TiPtS2Se2 (#12) (same cell size and shape as SnPtS2Se2) was studied in rVV10, where its theoretical band gap Eg equals 0.00 eV.